Computed values

formula & case & theory & remark & result \\
\hline
low-density a-InGaZnO$_{4}$ model with ρ = 4.75 g·cm⁻³ & Ga atom (bonded to 4 O at 1.82 to 1.87 Å) (the lower in coupling of 2 such), defect-free, melt-quenched sample 5 & DFT (r2SCAN) & such values missed their lab check; a learned potential made the glass & quadrupole coupling C_Q of ⁷¹Ga -12.8 MHz; field-gradient asymmetry η 0.89 \\
amorphous Ga$_{2}$O$_{3}$ & Ga atom (bonded to 4 O; 2.41 Å from the defect) at interstitial H (charge -1; as a hydroxyl; nearest metals Ga at 2.4 Å, Ga at 2.6 Å, Ga at 2.7 Å, Ga at 2.8 Å and Ga at 2.9 Å) & DFT (r2SCAN) & such values missed their lab check; a learned potential made the glass; metals trap two of the electrons, and in HSE06 such forms are almost never as stable as charge +1; includes a lasting rearrangement of the glass & quadrupole coupling C_Q of ⁷¹Ga 19.8 MHz; field-gradient asymmetry η 0.71 \\
a-In–Ga–Zn–O with cation ratio In:Ga:Zn = 1:3:2 & Ga atom (bonded to 4 O; 1.90 Å from the defect) at an O vacancy (charge +2; the missing O was bonded to 3 Ga; nearest metals Ga at 1.7 Å, Ga at 1.9 Å, Zn at 3.1 Å, Zn at 3.3 Å and Ga at 3.4 Å) & LAK on r2SCAN geometries & such values missed their lab check; a learned potential made the glass; includes a lasting rearrangement of the glass & quadrupole coupling C_Q of ⁷¹Ga 15.9 MHz \\
a-In–Ga–Zn–O with cation ratio In:Ga:Zn = 4:1:1 & Ga atom (bonded to 4 O at 1.82 to 1.93 Å), defect-free, melt-quenched sample 3 & HSE06 on r2SCAN geometries & such values missed their lab check; a learned potential made the glass & quadrupole coupling C_Q of ⁷¹Ga 21.4 MHz \\
a-In–Ga–Zn–O with cation ratio In:Ga:Zn = 1:2:1 & Ga atom (with a share of the trapped electrons; neighbours O at 1.83, 1.86 and 1.89 Å; nearest metal In at 2.70 Å; 4.4 Å from the defect) at interstitial H (charge -1; as a hydroxyl; nearest metals In at 2.6 Å, Ga at 2.6 Å, In at 2.6 Å, Ga at 2.9 Å and Ga at 3.3 Å) & LAK on r2SCAN geometries & such values missed their lab check; a learned potential made the glass; metals trap two of the electrons, and in HSE06 such forms are almost never as stable as charge +1; includes a lasting rearrangement of the glass & quadrupole coupling C_Q of ⁷¹Ga -9.2 MHz; field-gradient asymmetry η 0.39 \\
amorphous In-Ga-O with In:Ga = 1:1 & Ga atom (bonded to 4 O; 2.55 Å from the defect) at interstitial H (charge -1; as H on metal; nearest metals Ga at 1.6 Å, Ga at 2.5 Å, Ga at 2.5 Å, In at 2.9 Å and Ga at 3.2 Å) & HSE06 on r2SCAN geometries & such values missed their lab check; a learned potential made the glass; usually not the lowest form at this charge & quadrupole coupling C_Q of ⁷¹Ga 18.1 MHz \\
amorphous Ga-Zn-O with Ga:Zn = 1:2 & Ga atom (bonded to 4 O; 2.96 Å from the defect) at an O vacancy holding two H (charge 0; as two H on metals; the missing O was bonded to 1 Ga and 3 Zn; nearest metals Zn at 1.6 Å, Ga at 1.9 Å, Zn at 1.9 Å, Zn at 3.0 Å and Zn at 3.2 Å) & DFT (r2SCAN) & such values missed their lab check; a learned potential made the glass & quadrupole coupling C_Q of ⁷¹Ga 18.4 MHz; field-gradient asymmetry η 0.73 \\
amorphous In-Ga-O with In:Ga = 1:5 & Ga atom (bonded to 4 O and 1 H; to 5 O without the defect; 1.89 Å from the defect) at an O vacancy holding one H (charge -1; as H on metal; the missing O was bonded to 3 Ga; nearest metals Ga at 1.6 Å, In at 1.8 Å, Ga at 2.1 Å, Ga at 3.1 Å and Ga at 3.4 Å) & HSE06 on r2SCAN geometries & such values missed their lab check; a learned potential made the glass; metals trap two of the electrons, and in HSE06 such forms are almost never as stable as charge +1 & quadrupole coupling C_Q of ⁷¹Ga -28.4 MHz \\